HSE06 on r2SCAN geometries run on amorphous InGaZnO₄ quenched at 270 K/ps, O atom (bonded to 1 Ga and 2 Zn; to 1 In, 1 Ga and 2 Zn without the defect; 2.66 Å from the defect) at an O vacancy holding one H (charge -1; as H on metal; the missing O was bonded to 2 In and 2 Ga; nearest metals Ga at 1.8 Å, Ga at 2.3 Å, In at 2.5 Å, Zn at 3.4 Å and In at 3.5 Å) (remark: such values missed their lab check; a learned potential made the glass; the structure isn't a minimum in HSE06; it may ionize in a larger cell; metals trap two of the electrons, and in HSE06 such forms are almost never as stable as charge +1; includes a lasting rearrangement of the glass; the sign means little, as η is near 1) finished: ¹⁷O quadrupolar coupling constant C_Q = 5.43 MHz
transition-state theory on ωB97M-V//r2SCAN+rVV10 run on amorphous Si3N4 with 4.3 NH2 and 4.3 NH per nm², reaction [C4H11O3Si]* + Mo(CO)6 → [C4H11O3Si]Mo(CO)5* + CO at a full inhibitor layer of butyltrihydroxysilane (bound by Si(nBu)(OH)3 + NH2* → SiC4H11O3* + NH3; 3.4 per nm²), less one molecule per cell,, 1.16 nm² cell, gas at 10 Pa (remark: not checked against measurements; an unconfirmed saddle; its edge-sharing tetrahedra may be unusually reactive; one patch of a glass that a learned potential made; the reference layer relaxed to a lower form; the separated products may be too high; the slab has a lower form; with estimated vibrations) finished: log10 of the site-normalized net reaction rate in s⁻¹ at 150 °C, with competing channels neglected = -7.9, log10 of the site-normalized net reaction rate in s⁻¹ at 250 °C, with competing channels neglected = -6.6, log10 of the site-normalized net reaction rate in s⁻¹ at 350 °C, with competing channels neglected = -5.7
r2SCAN+rVV10 run on GaEt3 adsorbed on bare Si(100), with buckled dimers (p(2×2)), non-dissociative adsorption, θ = 0.85 nm⁻² (remark: at best metastable, as a reacted form is lower in r2SCAN+rVV10) finished: shortest bond from adsorbate Ga to surface Si = 2.51 angstrom, largest Δd(Ga-C) on adsorption = 0.066 angstrom, largest Δd(C-H) on adsorption = 0.041 angstrom, maximum change in C–C bond length upon adsorption = -0.018 angstrom
transition-state theory on optB88-vdW//r2SCAN+rVV10 run on amorphous TiO₂ with 4.1×10¹⁴ OH/cm², reaction O-[C4H12NSi]* + MoO2Cl2 → O-MoOCl2(O[C4H12NSi])* at a full inhibitor layer of bis(dimethylamino)dimethylsilane (bound by SiMe2(NMe2)2 + H* → SiC4H12N* + C2H7N; 2.0 per nm²), cell footprint 1.46 nm², gas pressure set to 10 Pa (remark: not checked against measurements; one patch of a glass that a learned potential made; the product can fall back, so it assumes a further step that takes 1 s; with estimated vibrations) finished: log10 of the site-normalized net reaction rate in s⁻¹ at 250 °C, with competing channels neglected = -4.0, log10 of the site-normalized net reaction rate in s⁻¹ at 400 °C, with competing channels neglected = -6.3, log10 of the site-normalized net reaction rate in s⁻¹ at 550 °C, with competing channels neglected = -7.7
transition-state theory on ωB97M-V//r2SCAN+rVV10 run on amorphous SiO₂ with 4.1×10¹⁴ OH/cm², reaction O-H* + Ru(dmbd)(CO)3 → O-Ru(CO)3(dmbd·H)* (Ru(dmbd)(CO)3 = tricarbonyl(2,3-dimethylbutadiene)ruthenium) at a full inhibitor layer of acetic acid (bound by AcOH + OH* → C2H3O2* + H2O; 3.4 per nm²), less one molecule per cell,, cell footprint 1.45 nm², gas pressure set to 10 Pa (remark: not checked against measurements; one patch of a glass that a learned potential made; the slab has a lower form; with estimated vibrations) finished: Arrhenius E_a of the reaction from the adsorbed state at 250 °C = 1.37 eV, log10 of the rate constant from the adsorbed state in s⁻¹ at 250 °C = -0.5, log10 of the rate constant of the reverse reaction in s⁻¹ at 250 °C = 1.9, log10 of the forward rate per site in s⁻¹ at 250 °C, ignoring the reverse reaction = -8.4
r2SCAN ΔSCF on r2SCAN+rVV10 geometries run on ruthenium (0001) bearing a complete H adlayer in the fcc positions, O atom (bonded to Ru; one of 2 alike) of intact adsorbed RuO4, surface coverage 0.99 nm⁻² (remark: not checked against measurements; at best metastable, as a reacted form is lower) finished: O 1s BE shift, initial-state part (adsorbate-free surface WF added, reference: O bonded to Ru in gas-phase RuO₄) = -1.67 eV
HISS run on monoclinic hafnium oxide (P2₁/c, No. 14), point defect Tiᵢ, overall spin moment 1 μB when the defect charge is -1, 0 μB when it is -2 (remark: the host also self-traps holes; such values missed their lab check) finished: vertical emission energy for recombination of a valence band hole with the defect in charge state -2 = 5.58 eV
PBE0-D3(BJ)//ωB97X-D3(BJ) run on the gas-phase dissociative ionization e⁻ + Ir(OMe)2 → Ir(OMe)⁺ + OCH3 + 2 e⁻ (remark: not checked against measurements; a ground state's spin is unsure) finished: thermodynamic threshold energy at 0 K = 11.65 eV
PBE0-D3(BJ) run on the gas-phase reaction TaCl4(NEt2) → TaCl4 + NEt2 finished: d(Ta-N) to the leaving ligand in the reactant = 1.896 angstrom, total Mayer-Wiberg bond order to the leaving ligand = 1.26, reciprocal of the compliance constant of the bond that breaks = 452 N/m, Q_Bader(L), L = leaving ligand, reactant geometry = -0.28 e, D_e to unrelaxed fragments = 445 kJ/mol
PBEsol on r2SCAN geometries run on molybdenum (Im3̄m, No. 229), substitutional Bi on the Mo site at the maximum of the generalized stacking fault energy (GSFE) curve for 1/2[111̄] slip on the (112) plane (remark: not checked against measurements) finished: E_seg at the site nearest the fault plane, negative for binding = -1.241 eV
scalar-relativistic MP2 run on neutral Cl atom interacting with a neutral As atom in vacuum, lowest-energy state found, zero impact parameter, as a function of c.m. collision energy (remark: not checked against measurements) finished: minimum internuclear distance at a collision energy of 1 eV = 1.670 angstrom, minimum internuclear distance at a collision energy of 3 eV = 1.602 angstrom, minimum internuclear distance at a collision energy of 10 eV = 1.456 angstrom, minimum internuclear distance at a collision energy of 30 eV = 1.260 angstrom, minimum internuclear distance at a collision energy of 100 eV = 0.991 angstrom, minimum internuclear distance at a collision energy of 300 eV = 0.734 angstrom
scalar-relativistic LDA run on neutral S atom interacting with a neutral As atom in vacuum, lowest-lying state found, classical elastic scattering, repulsive part of the interaction, vs. relative kinetic energy (remark: not checked against measurements) finished: cross section for momentum transfer at an energy of 100 eV = 3.48 Å², cross section for momentum transfer at an energy of 300 eV = 2.02 Å², cross section for momentum transfer at an energy of 1000 eV = 1.02 Å², cross section for momentum transfer at an energy of 3000 eV = 0.486 Å²
RPBE//rev-vdW-DF2 run on reaction Rh(acac)(CO)2* → Rh(CO)2* + acac* on Rh(111) precovered with 10.2 O per nm², 1.57 nm² cell, acac: acetylacetonate (remark: a lower path may have been missed; any barrier to entering the layer is left out) finished: transition-state energy referenced to the vapour-phase reactant = 2.23 eV
PBEsol ΔSCF on r2SCAN+rVV10 geometries run on Al₂O₃(0001) (α phase, clean surface), F atom (bonded to Cl, and to Al of the surface) of intact adsorbed ClF3, surface coverage 0.73 nm⁻² (remark: its lab check passed, but had no case like this; at best metastable, as a reacted form is lower; less sure, as electrons probably drifted into a level that the hole pulls down) finished: E_B(F 1s) (adsorbate-free surface E_vac = 0, calibrated to one experimental line) = 691.23 eV
ωB97M-V//ωB97X-D3(BJ) run on gas-phase dissociation InH2(NMe2)⁻ → InH2⁻ + NMe2 (remark: not checked against measurements) finished: dissociation energy at 0 K = 1.77 eV
r2SCAN+rVV10 run on polar orthorhombic (Pca21) HfO2 with Gd on 6.25% of the cation sites and Nb on 6.25% of the cation sites, stress-free, one quasi-random Hf28Gd2Nb2O64 cell finished: theoretical density = 10.124 g/cm³, effective phonon frequency of the polar modes = 302 cm^-1
HSE06 on r2SCAN geometries run on a-In–Ga–Zn–O with cation ratio In:Ga:Zn = 2:1:3, O atom (bonded to 1 In and 3 Zn at 1.97 to 2.18 Å), defect-free, melt-quenched sample 1 (remark: such values missed their lab check; a learned potential made the glass) finished: ¹⁷O quadrupolar coupling constant C_Q = -2.31 MHz
RPBE//rev-vdW-DF2 run on scandium monosilicide (Cmcm, No. 63), (110)-oriented surface, outer planes as cut: Si/Si/Sc/Sc at depths of 0.0/0.6/1.6/2.7 Å, axes: 4.0 × 9.9 × 3.7 Å (remark: not checked against measurements) finished: surface energy per unit area (at mid-range chemical potentials) = 1.68 J m-2